| crystal | symmetry | case | method | remark | result |
|---|---|---|---|---|---|
| sodium manganese phosphide NaMnP | P4/nmm, #129 | - | DFT-PBEsol | - | atomic volume 16.1 A^3/atom |
| Nb2CN | P4/mmm, #123 | - | PET-OMAD-S (machine-learned potential) | - | formation energy per atom -0.91 eV/atom |
| Ni2GeSi | P21/m | (001) surface, 5.7 Å film | DFT (LDA) | doubtful: it includes the strain energy of another functional's geometry | surface formation energy 1.81 J/m^2 |
| TaNbAsP | Imm2, #44 | (010) facet, 3.4 Å slab | DFT-PBE | - | conduction band minimum below the vacuum level 4.83 eV |